Computed values

[PBEsol] trigonal TiWTaC3 (titanium tungsten tantalum carbide) (No. 156), (11-20) facet, film 4.6 angstroms in thickness: work function = 4.27 eV
[optB88-vdW] hexagonal intermetallic Ru3Ga(0001) surface (No. 194), film 10.8 angstroms in thickness: work function = 5.01 eV
[PBEsol] CdPb (P-6m2), (11-20) surface, 10.2 Å film: work function = 3.81 eV
[PBE] rock salt ScSe(001) surface, film 10.8 angstroms in thickness: work function = 3.22 eV
[PBEsol] rhombohedral TiTaCN(11-20) surface (No. 160), film 4.6 angstroms in thickness: work function = 3.94 eV
[PBE] RuNiGeSi (P21), (001) surface, 14.1 Å film: work function = 4.49 eV
[LDA] tetragonal Ti2NbN3 (titanium niobium nitride) (No. 139), (110) facet, film 4.3 angstroms in thickness: work function = 2.84 eV
[optB86b-vdW] monoclinic intermetallic LiAg2(001) surface (No. 10), film 6.7 angstroms in thickness: work function = 4.16 eV